According to r2SCAN, TaTiSi2 (Cmmm) (lattice parameters set to ZrTiSi2 values) has a mean distance to the nearest neighbour of 2.668 Å and a mean distance from the Ta site to its 12 nearest neighbours of 2.879 Å.
According to PBEsol, Sb5GaN4As2 (P31m) (lattice parameters set to In5GaN4As2 values) has a mean distance to the nearest neighbour of 2.189 Å and a mean distance from the Sb site to its first shell of neighbours of 2.316 Å.
At the r2SCAN level, HfZr2TiN4 (Pmm2) (+2% biaxial strain in (001), no Poisson relaxation) shows a mean distance to the nearest neighbour of 2.240 Å, a shortest distance from N to its first shell of neighbours of 2.213 Å and a longest distance from N to its first shell of neighbours of 2.318 Å.
According to PBEsol, Zn2AgBiO4 (Pmc21) (+4.5% biaxial strain in the (001) plane, other dimensions held) has a mean distance to the nearest neighbour of 2.072 Å, a shortest distance from O to its first shell of neighbours of 2.032 Å and a longest distance from O to its first shell of neighbours of 2.185 Å.
According to PBEsol, Ti2CrPt (Fm-3m) (lattice parameters set to Ti2MoPt values) has a mean distance to the nearest neighbour of 2.690 Å and a mean distance from the Cr site to its 8 nearest neighbours of 2.690 Å.
At the PBEsol level, WMoO6 (P21) (+2.25% shear strain between [100] and [010]) shows a mean distance to the nearest neighbour of 1.786 Å and a shortest distance from O to its first shell of neighbours of 1.734 Å.
At the PBE level, In2GaAlAs4 (Cm) (+4.5% [100]/[010] shear strain) shows a mean distance to the nearest neighbour of 2.530 Å, a shortest distance from In to its first shell of neighbours of 2.643 Å and a longest distance from In to its first shell of neighbours of 2.679 Å.
At the PBE level, La2O2Se (P-3m1) (-3% biaxial strain in the (0001) plane, other dimensions held) shows a mean distance to the nearest neighbour of 2.522 Å, a shortest distance from La to its first shell of neighbours of 2.383 Å and a longest distance from La to its first shell of neighbours of 2.435 Å.
At the LDA level, SnSi3O8 (Cmmm) (uniaxially strained by -2.4% along [001], zero transverse strain) shows a mean distance to the nearest neighbour of 1.781 Å, a shortest distance from Sn to its first shell of neighbours of 1.955 Å and a longest distance from Sn to its first shell of neighbours of 1.998 Å.
At the PBE level, an atomically thin sheet of YZrCl2 (in-plane ε_xx = ε_yy = +2.4%) shows a mean distance to the nearest neighbour of 2.720 Å, a height between the outermost atoms of 6.007 Å, a shortest distance from Cl to its first shell of neighbours of 2.681 Å and a longest distance from Cl to its first shell of neighbours of 2.759 Å.
At the PBEsol level, In2GaP2Sb (P3m1) (on the lattice of In2GaAs2Sb) shows a mean distance to the nearest neighbour of 2.586 Å and a mean distance from the P site to its 4 nearest neighbours of 2.588 Å.
According to PBEsol, YYbAl2O6 (P-3m1) (+2.4% shear strain between [1-100] and [0001]) has a mean distance to the nearest neighbour of 1.924 Å, a shortest distance from Y to its first shell of neighbours of 2.225 Å and a longest distance from Y to its first shell of neighbours of 2.246 Å.
According to PBEsol, ScTaN2 (P6_3/mmc) (+1.5% [0001]/[1-100] shear strain) has a mean distance to the nearest neighbour of 2.183 Å, a shortest distance from N to its first shell of neighbours of 2.178 Å and a longest distance from N to its first shell of neighbours of 2.214 Å.
At the PBEsol level, corundum-type dititanium trioxide (R-3c) (uniaxially strained by +1.5% along [0001], zero transverse strain) shows a mean distance to the nearest neighbour of 2.011 Å, a shortest distance from O to its first shell of neighbours of 2.011 Å and a longest distance from O to its first shell of neighbours of 2.064 Å.
According to PBE, In3P2As (Imm2) (uniaxially strained by +4.5% along [100], zero transverse strain) has a mean distance to the nearest neighbour of 2.619 Å, a shortest distance from P to its first shell of neighbours of 2.604 Å and a longest distance from P to its first shell of neighbours of 2.653 Å.
According to PBEsol, Sc2GaY2N5 (I4/mmm) (+1% uniaxial strain along [100], other dimensions held) has a mean distance to the nearest neighbour of 2.159 Å, a shortest distance from Ga to its first shell of neighbours of 2.030 Å and a longest distance from Ga to its first shell of neighbours of 2.030 Å.
According to PBEsol, AgPd2Ge (Fm-3m) (on the lattice of LiPd2Ge) has a mean distance to the nearest neighbour of 2.598 Å and a mean distance from the Ag site to its 8 nearest neighbours of 2.598 Å.
According to PBEsol, WMo (Cmmm) (lattice parameters set to TaMo values) has a mean distance to the nearest neighbour of 2.737 Å and a mean distance from the W site to its 8 nearest neighbours of 2.771 Å.
According to PBE, PbSnBi2 (P3m1) (+1.5% biaxial strain in (0001), no Poisson relaxation) has a mean distance to the nearest neighbour of 3.172 Å, a shortest distance from Sn to its first shell of neighbours of 3.177 Å and a longest distance from Sn to its first shell of neighbours of 3.766 Å.
At the PBE level, InAlSe3 (P6_3/mmc) (lattice parameters set to InAlS3 values) shows a mean distance to the nearest neighbour of 2.439 Å and a mean distance from the Se site to its first shell of neighbours of 2.539 Å.
According to PBE, Ti2Zn (I4/mmm) (lattice parameters set to Hf2Zn values) has a mean distance to the nearest neighbour of 2.960 Å and a mean distance from the Ti site to its 12 nearest neighbours of 3.055 Å.
At the PBEsol level, BeVMn (Ama2) (+1.5% biaxial strain in (001), no Poisson relaxation) shows a mean distance to the nearest neighbour of 2.332 Å, a shortest distance from Mn to its first shell of neighbours of 2.213 Å and a longest distance from Mn to its first shell of neighbours of 2.693 Å.
At the r2SCAN level, K4ZnP2 (R-3m) (+1.5% [0001]/[1-100] shear strain) shows a mean distance to the nearest neighbour of 2.825 Å, a shortest distance from Zn to its first shell of neighbours of 2.194 Å and a longest distance from Zn to its first shell of neighbours of 2.194 Å.
At the r2SCAN level, Hf3Ge2 (P4/mbm) (uniaxially strained by +3.6% along [110], zero transverse strain) shows a mean distance to the nearest neighbour of 2.744 Å, a shortest distance from Hf to its first shell of neighbours of 2.735 Å and a longest distance from Hf to its first shell of neighbours of 2.880 Å.